GaAl5Te6 [Cm]
functional: HSE06+D3(BJ)
hole conductivity effective mass (directional harmonic mean): 0.293 m_e
arithmetic mean of the Voigt and Reuss shear moduli: 20.01 GPa
VRH Young's modulus: 49.48 GPa
maximum phonon frequency at Γ (simulation cell): 457.5 cm^-1
ΔH_mix relative to GaTe (R-3m) and AlTe (R-3m): -3.396 meV atom⁻¹
Poisson's ratio (Hill): 0.236

Ti4CoNi3Si4 [Pm]
functional: PBEsol
ΔH_f: -0.9 eV per atom

A15 PdV3, Ag(Pd), sublattice concentration 1/8
functional: PET-OMAD-S (machine-learned potential)
ΔE_sub: 1.7 eV

Bi3SbSe8 [P1]
functional: r2SCAN+D3(BJ)
mean Bi–neighbor distance (5 nearest neighbors): 2.900 Å